First-principles data

Ti3Ni (space group Cmcm) by r²SCAN => absorption of a small sphere in water (400 to 700 nm) 12 μm²/μm³, absorption of a small sphere in water (700 to 1350 nm) 4.0 μm²/μm³
La2Y2Si2O (space group I4/mmm) by r²SCAN => absorption of a small sphere in water (400 to 700 nm) 17 μm²/μm³, absorption of a small sphere in water (700 to 1350 nm) 6.3 μm²/μm³
La2Pt6Si (space group P-3m1) by r²SCAN => absorption of a small sphere in water (400 to 700 nm) 13 μm²/μm³, absorption of a small sphere in water (700 to 1350 nm) 5.0 μm²/μm³
SrIr2Al2 (space group I4/mmm) by r²SCAN => absorption of a small sphere in water (400 to 700 nm) 14 μm²/μm³, absorption of a small sphere in water (700 to 1350 nm) 5.8 μm²/μm³
Pd2AgZn3 (space group P4/mmm) by r²SCAN => absorption of a small sphere in water (400 to 700 nm) 33 μm²/μm³, absorption of a small sphere in water (700 to 1350 nm) 2.1 μm²/μm³
SrIr2InSn (space group P4/nmm) by r²SCAN => absorption of a small sphere in water (400 to 700 nm) 21 μm²/μm³, absorption of a small sphere in water (700 to 1350 nm) 5.3 μm²/μm³
Zr2CoGa8 (space group P4/mmm) by r²SCAN => absorption of a small sphere in water (400 to 700 nm) 12 μm²/μm³, absorption of a small sphere in water (700 to 1350 nm) 5.1 μm²/μm³
Cs2ScU3O12 (space group R-3m) by r²SCAN => absorption of a small sphere in water (400 to 700 nm) 2.0 μm²/μm³, absorption of a small sphere in water (700 to 1350 nm) 1.4 μm²/μm³
YHfAl4 (space group F-43m) by r²SCAN => absorption of a small sphere in water (400 to 700 nm) 11 μm²/μm³, absorption of a small sphere in water (700 to 1350 nm) 3.0 μm²/μm³
BaCuAg (space group I-4m2) by r²SCAN => absorption of a small sphere in water (400 to 700 nm) 32 μm²/μm³, absorption of a small sphere in water (700 to 1350 nm) 5.7 μm²/μm³
Nb3VSn2C2 (space group P3m1) by r²SCAN => absorption of a small sphere in water (400 to 700 nm) 15 μm²/μm³, absorption of a small sphere in water (700 to 1350 nm) 5.6 μm²/μm³
ScZrNS (space group R3m) by r²SCAN => absorption of a small sphere in water (400 to 700 nm) 24 μm²/μm³, absorption of a small sphere in water (700 to 1350 nm) 6.2 μm²/μm³